Computed values

Crystal	Space group	Method	Volume [Å³ per atom]
HgGaAlSe<sub>4</sub>	I-4	rMS-RPBEl	27.2